Computed values

r2SCAN+rVV10 predicts that Ge3TeSe2 (P3m1) has a K0 of 40 GPa.

r2SCAN+U gives Ni2Si(P2O7)2 (C2/c) a K0 of 79 GPa.